First-principles data

Calculations on a Zn atom (bonded to 4 O at 1.88 to 2.13 Å) in amorphous Ga-Zn oxide (Ga:Zn = 1:1) (defect-free, quenched sample 5) with r²SCAN with semicore states (remark: such values missed their lab check; a learned potential made the glass) yield a C_Q(⁶⁷Zn) of 30.8 MHz. Calculations on a Zn atom (bonded to 4 O; 3.99 Å from the defect) at an O vacancy holding one H (charge +1; as H on metal; the missing O was bonded to 3 In; nearest metals In at 2.0 Å, In at 2.3 Å, In at 2.3 Å, Zn at 3.0 Å and In at 3.4 Å) in amorphous In-Zn oxide (In:Zn = 5:1) with HSE06 on r²SCAN geometries (remark: such values missed their lab check; a learned potential made the glass) yield a C_Q(⁶⁷Zn) of 22.2 MHz. Calculations on a Zn atom (with a share of the trapped electrons; neighbours O at 1.95 and 2.01 Å; nearest metal Zn at 2.43 Å; 1.57 Å from the defect) at an O vacancy (charge 0; the missing O was bonded to 1 In, 1 Ga and 2 Zn; nearest metals Zn at 1.6 Å, Zn at 1.6 Å, In at 2.0 Å, Ga at 2.3 Å and Zn at 3.3 Å) in amorphous InGaZnO_x (In/Ga/Zn molar ratio 2/1/3) with LAK on r²SCAN geometries (remark: such values missed their lab check; a learned potential made the glass) yield a C_Q(⁶⁷Zn) of 37.8 MHz and an EFG tensor asymmetry of 0.46. With r²SCAN, we obtain for a Zn atom (bonded to 3 O; to 4 O without the defect; 1.61 Å from the defect) at an O vacancy with one H 2.5 Å away (charge -1; as H on metal; the missing O was bonded to 1 Ga and 3 Zn; the metals nearest to the vacant site are Ga at 1.6 Å, Zn at 1.6 Å, Zn at 1.7 Å, Zn at 2.5 Å and Ga at 3.2 Å) in amorphous Ga-Zn-O with Ga:Zn = 1:5 (remark: such values missed their lab check; a learned potential made the glass; metals trap two of the electrons, and in HSE06 such forms are almost never as stable as charge +1) a C_Q(⁶⁷Zn) of 30.6 MHz and an EFG tensor asymmetry of 0.62. Calculations on a Zn atom (bonded to 5 O at 1.91 to 2.50 Å) in amorphous InGaZnO_x (In/Ga/Zn molar ratio 1/4/1) (quenched sample no. 7, free of defects) with LAK on r²SCAN geometries (remark: such values missed their lab check; a learned potential made the glass) yield a C_Q(⁶⁷Zn) of -29.5 MHz. With LAK on r²SCAN geometries, we obtain for a Zn atom (bonded to 4 O at 1.96 to 1.99 Å) in amorphous In-Zn-O with In:Zn = 1:5 (quenched sample no. 5, free of defects) (remark: such values missed their lab check; a learned potential made the glass) a C_Q(⁶⁷Zn) of 26.0 MHz. With r²SCAN with semicore states, we obtain for a Zn atom (bonded to 4 O at 1.95 to 2.03 Å) (the lower in coupling of 2 such) in amorphous In-Zn-O with In:Zn = 1:2 (quenched sample no. 6, free of defects) (remark: such values missed their lab check; a learned potential made the glass; the sign means little, as η is near 1) a C_Q(⁶⁷Zn) of -14.2 MHz. Calculations on a Zn atom (bonded to 4 O; 3.95 Å from the defect) at interstitial H (charge +1; as a hydroxyl; nearest metals Ga at 2.4 Å, Zn at 2.5 Å, Ga at 2.7 Å, Zn at 2.8 Å and In at 2.9 Å) in amorphous InGaZnO_x (In/Ga/Zn molar ratio 1/1/2) with r²SCAN (remark: such values missed their lab check; a learned potential made the glass) yield a C_Q(⁶⁷Zn) of 24.4 MHz and an EFG tensor asymmetry of 0.50. Calculations on a Zn atom (bonded to 4 O at 1.88 to 2.04 Å) in amorphous InGaZnO_x (In/Ga/Zn molar ratio 1/1/4) (quenched sample no. 5, free of defects) with r²SCAN with semicore states (remark: such values missed their lab check; a learned potential made the glass) yield a C_Q(⁶⁷Zn) of -26.9 MHz. Calculations on a Zn atom (bonded to 4 O; to 3 O without the defect; 2.90 Å from the defect) at interstitial H (charge -1; as H on metal; nearest metals In at 1.7 Å, Zn at 2.7 Å, Zn at 2.9 Å, Ga at 3.3 Å and Ga at 3.8 Å) in amorphous InGaZnO_x (In/Ga/Zn molar ratio 2/3/1) with r²SCAN (remark: such values missed their lab check; a learned potential made the glass; usually not the lowest form at this charge; includes a lasting rearrangement of the glass) yield a C_Q(⁶⁷Zn) of 31.8 MHz and an EFG tensor asymmetry of 0.77. With LAK on r²SCAN geometries, we obtain for a Zn atom (bonded to 4 O; 3.58 Å from the defect) at an O vacancy holding one H (charge +1; as H on metal; the missing O was bonded to 3 Ga; nearest metals Ga at 1.8 Å, Ga at 1.9 Å, Ga at 2.9 Å, Ga at 3.5 Å and Zn at 3.5 Å) in amorphous Ga-Zn-O with Ga:Zn = 2:1 (remark: such values missed their lab check; a learned potential made the glass) a C_Q(⁶⁷Zn) of -24.0 MHz. Calculations on a Zn atom (bonded to 4 O; 3.60 Å from the defect) at interstitial H (charge +1; as a hydroxyl; nearest metals Zn at 2.4 Å, Zn at 2.5 Å, In at 2.6 Å, In at 2.7 Å and In at 2.7 Å) in amorphous In-Zn-O with In:Zn = 1:3 with LAK on r²SCAN geometries (remark: such values missed their lab check; a learned potential made the glass) yield a C_Q(⁶⁷Zn) of 20.3 MHz.